Q: What does LAK on r2SCAN geometries give for a Ga atom (bonded to 4 O; 2.42 Å from the defect) at interstitial H (charge -1; as a hydroxyl; nearest metals Ga at 2.4 Å, In at 2.6 Å, Ga at 2.7 Å, Zn at 2.8 Å and In at 3.3 Å) in amorphous InGaZnO4 (remark: such values missed their lab check; a learned potential made the glass; it may ionize in a larger cell; metals trap two of the electrons, and in HSE06 such forms are almost never as stable as charge +1)?
A: The quadrupole interaction constant C_Q of the ⁷¹Ga nucleus is -19.7 MHz.